DFT results

When a surface Mo atom (bonded to O and 10 Mo, and to C of the adsorbate; 1.1 Å below the adsorbate-free surface's top heavy atom; one of 2 alike) beside the adsorbed product of the step InMe3 → InMe2* + Me* on Mo(110)-(2×1)-O (θ = 1/2, 3-fold hollow sites) (adsorbate coverage of 0.89 per nm²) is calculated with PBEsol ΔSCF on r²SCAN+rVV10 geometries (remark: its lab check passed, but had no case like this; the product may have lower forms), the Mo 3d5/2 binding energy (referenced to the Fermi level, calibrated to one measured line) is 228.06 eV and the Mo 3d5/2 BE shift from the substrate signal is 0.17 eV.